Calculated properties

Task: estimate the r2SCAN with HSE06 band edges result for a Li-for-Ca substitution (LiCa) in orthorhombic Ca3B2N4 (Pnnm) (Wyckoff position 4g (0.25, 0.24, 0), chemical potential limit giving the lowest defect formation energy) (remark: further charges may be stable).
Answer: formation energy at the VBM for charge state 0 2.65 eV and formation energy at the VBM for charge state -1 3.14 eV

Task: estimate the HSE06 result for a rhombohedral NiPdF6(0001) slab (R-3) (a half layer of Ni termination above 3 F, from the bulk band edges).
Answer: electron affinity χ 8.0 eV

Q: What does r2SCAN with HSE06 band edges give for a missing K atom (VK) in monoclinic KCu4AsS4 (P21)?
A: The acceptor level (0/1-) above Ev is 0.13 eV and the acceptor level (0/1-) below Ec is 2.12 eV.

Q: What does r²SCAN give for a monoclinic CaLaAl3O7(100) slab (P21) (Ca termination above a half layer of La and 2 O)?
A: The surface energy γ is 1.4 J m⁻².

Task: estimate the r²SCAN result for the (001) surface of AgMg2AlS4 (I-42m) (ending in half a plane of Mg over 2 S, from the bulk band edges).
Answer: electron affinity χ 4.3 eV

Task: estimate the HSE06 result for the (001) surface of Ca3Al2P4 (C2/c) (ending in half a plane of Ca over Al, from the bulk band edges).
Answer: electron affinity χ 2.1 eV

Task: estimate the r²SCAN result for a tetragonal Mo2N(001) slab (I41/amd) (Mo termination above N).
Answer: isotropic surface stress f (tensile positive) 8.0 N/m

Q: What does r2SCAN with HSE06 band edges give for a F-for-S substitution (FS) in tetragonal Mg2HgZnS4 (I-42m) (at the defect's most favorable μ limit)?
A: The formation energy at the VBM for charge state +1 is -0.35 eV and the formation energy at the VBM for charge state -1 is 3.89 eV.

Task: estimate the r²SCAN result for iron dissolved at low concentration in tetragonal Pt2Si (remark: it replaces Si; with a chemical potential of -1.88 eV for the replaced atom).
Answer: E_sol relative to the pure solute element -0.08 eV

Q: What does r²SCAN give for one bismuth and one indium atom with their lattice sites swapped in hexagonal BiInO2 (P63/mmc) (charge: 0)?
A: The swap energy ΔE_swap for two nearby atoms is 1.56 eV.

Q: What does r²SCAN give for the (001) surface of CsSO3F (P21/c) (ending in OF over 2 O)?
A: The outward displacement of the outermost O atoms relative to the slab centre is -0.21 Å and the outward displacement of the outermost F atoms relative to the slab centre is -0.08 Å.

Q: What does HSE06 give for an orthorhombic SrSn4Te5(011) slab (Immm) (a half layer of Te termination above Sn, Te, Sn, Te and Sr, from the bulk band edges)?
A: The VBM depth below vacuum is 4.6 eV.

Task: estimate the r²SCAN result for a tetragonal Nb3Si(100) slab (I-4) (Nb termination above Si).
Answer: isotropic surface stress f (tensile positive) 3.1 N/m

Task: estimate the r2SCAN+rVV10 with HSE06 band edges result for La on Sr's site in Sr2MgAs2 (Cmc21) (site 4a at 0 0.04 0, in the growth that favours it most) (remark: further charges may be stable).
Answer: defect formation energy at mid-gap 0.08 eV

Q: What does HSE06 give for a B-on-N antisite (BN) in cubic BN (F-43m)?
A: The double donor level (2+/1+) above Ev is 0.35 eV, the double donor level (2+/1+) below Ec is 5.45 eV, the donor level (1+/0) above Ev is 1.39 eV, the donor level (1+/0) below Ec is 4.40 eV, the acceptor level (0/1-) above Ev is 2.61 eV and the acceptor level (0/1-) below Ec is 3.19 eV.

Q: What does r2SCAN with HSE06 band edges give for a missing Si atom (VSi) in tetragonal MgCdSi2As4 (I-4) (Wyckoff 2d, x = 0, y = 0.5, z = 0.75, most favourable chemical potentials for this defect) (remark: further charges may be stable)?
A: The formation energy at the VBM for charge state +3 is 1.92 eV, the formation energy at the VBM for charge state +2 is 1.18 eV, the formation energy at the VBM for charge state +1 is 1.70 eV, the formation energy at the VBM for charge state 0 is 2.23 eV, the formation energy at the VBM for charge state -1 is 3.65 eV and the formation energy at the VBM for charge state -2 is 4.93 eV.